DFT results

- diamond cubic Si (space group Fd-3m), Re on Si's site, charge +1, spin 1, about Td symmetry, nucleus: Si with 3 Si at 2.37 Å and 1 Re at 2.41 Å, 2.41 Å from the atom with the most spin, mean of 4 alike: DD-PBE0 on HSE06 geometries spin-up minus spin-down electron count in the atom's Voronoi cell 0.012 electrons